Simulation summary

Formula	Symmetry	System	Theory	Remark	Result
trigonal CoOTeZn	P3m1	-	LDA+U	-	total magnetic moment per atom 0.66 μ_B/atom
trigonal AgAu	P3m1	m/n superlattice, m = 4, n = 4	EAM (force field)	-	cell volume per atom 17.0 A^3/atom
CdCl2	-	isolated sheet	r²SCAN+rVV10	-	calculated band gap 4.61 eV
wurtzite AlP	-	-	PW91	-	conduction-band effective mass 0.32 m₀
Ga2SSe	-	isolated sheet, 2L, θ = 180°, S-over-hollow registry	PBEsol+D3	-	interlayer binding energy of the bilayer 0.365 J/m2
trigonal CuNi	P-3m1	-	LDA	-	density of states within about 0.4 eV of the Fermi energy 1.010 states/eV per atom; spin polarisation near the Fermi level -53.06 %; highest spin moment of any atom 0.487 μB
Te2Zr	-	isolated sheet, bilayer, 0° twist, Te atop Te	PBE+D3(BJ)	-	calculated band gap 0.00 eV
Mn2Ni2SeSTe2	P3m1	1 + 1 superlattice	AM05	-	cell volume per atom 17.0 A^3/atom
SnCdS2	R-3m	-	HSE	-	calculated band gap 0.76 eV
BiScSe2Te	-	isolated sheet, 0°-stacked bilayer with Te directly above non-interfacial Se	PBE+D3(BJ)	doubtful: the run may have ended in a false, metastable or unconverged electronic or spin state	vacuum work function 6.20 eV
trigonal CuHgLi2Sb2	P3m1	m/n superlattice, m = 1, n = 1	rSCAN	-	cell volume per atom 20.9 A^3/atom
TaRuRhCo	Pmmm	-	GGA-PBEsol	-	enthalpy of formation -0.34 eV atom⁻¹
Sc2AlN3	Immm	-	GGA-PBE	-	hole conductivity effective mass (directional harmonic mean) 0.390 m₀
SnO2	-	sheet, two layers, parallel, O over O	r²SCAN+D3(BJ)	-	EA 5.75 eV
tetragonal Co2Cu2N	P4/mmm	-	GGA-PBE	-	calculated band gap 0.00 eV
BaSrMo2O6	P4/mmm	-	GGA-PBE	-	cell volume per atom 13.3 A^3/atom
trigonal HfS2Se2Zr	P3m1	m/n superlattice, m = 1, n = 1	PBE+D3(BJ)	-	c44 13.19 GPa
TaNbC2	P-3m1	-	r²SCAN	doubtful: it includes the strain energy of another functional's geometry	enthalpy of formation -0.60 eV atom⁻¹
triclinic Ge2PdPt3Si2	P1	m/n superlattice, m = 2, n = 2	PET-OMat-S (machine-learned potential)	-	enthalpy of formation -0.55 eV atom⁻¹
orthorhombic Mo2N2RuTi	Imm2	-	GGA-PBEsol	-	cell volume per atom 11.5 A^3/atom
GaInSSe	-	isolated sheet	r²SCAN	doubtful	EA 4.29 eV
hexagonal MoN4Ta2W	P-6m2	m/n superlattice, m = 2, n = 2	LDA	doubtful: it includes the strain energy of another functional's geometry	enthalpy of formation -1.31 eV atom⁻¹
monoclinic As2Ga3InP2	Pm	m/n superlattice, m = 4, n = 4	HSE06@PBE	-	calculated band gap 1.25 eV
GaInS2	-	isolated sheet	PBE+D3	doubtful	EA 4.30 eV